Calculated properties

PBEsol on HSE06 geometries predicts that O on N's site next to a vacancy of N in wurtzite GaN in P63mc (charge +1, spin 1/2, about Cs symmetry, nucleus: Ga with 3 N at 1.94 to 1.97 Å, 3.12 Å from the atom with the most spin, mean of 2 alike) has a nuclear quadrupole coupling constant (NQCC) of gallium-69 of 35.6 MHz and a Voronoi spin population of the atom of 0.133 electrons.